DFT results

PBEsol ΔSCF on r2SCAN+rVV10 geometries gives a C atom (bonded to O and Mo, and to O of the surface) of intact adsorbed Mo(CO)6 on surface-hydroxylated m-HfO2(-111) (2.3 OH_t and 2.3 OH_br per nm²) (surface coverage 0.76 nm⁻²) (remark: not checked against measurements; a bond of the surface opens; less sure, as electrons probably drifted into a level that the hole pulls down) a core-level C 1s binding-energy shift (relative to C bonded to O and Mo in gaseous hexacarbonylmolybdenum) of -1.24 eV.
r2SCAN ΔSCF on r2SCAN+rVV10 geometries gives a C atom (in CO2; bonded to 2 O, and to C of the surface) of reacted CO2 (turned into C2H3O2 (with CH3 from the slab, on Si)) on CH3-terminated Si(111) (one CH3 per surface Si atom) (surface coverage 0.87 nm⁻²) (remark: not checked against measurements; other products may be lower; less sure, as electrons probably drifted into a level that the hole pulls down) a C 1s chemical shift referenced to the carbon atom bonded to 2 O in the free CO2 molecule of -5.54 eV and a final-state component ΔE_final of the C 1s shift from C bonded to 2 O in CO2 gas of -4.14 eV.